- Y₃P₂Bi (P3̄m1), under an applied pressure of 4 GPa: WC calculated band gap E_g 0.00 eV
- tetramanganese nitride (Mn₄N) (Pm3̄m), +1.5% equibiaxial strain in (110): PBEsol+DMFT calculated band gap E_g 0.00 eV